First-principles data

- clean 2×1-reconstructed Si(001) surface containing rebonded SB steps, reaction BH3(g) → BH2* + H* (dissociative adsorption) at the two atoms of the upper terrace's last dimer (bare Si and bare Si), in-plane supercell area 4.73 nm²: RPBE//r2SCAN+rVV10 (remark: r2SCAN+rVV10 missed its lab check on barriers; the steps were kept buckled, though a level form with spins is lower in some methods) surface reaction barrier from the adsorbed reactant, E_act 0.10 eV, transition-state energy relative to the separated reactants -1.55 eV, activation energy for the back reaction 0.03 eV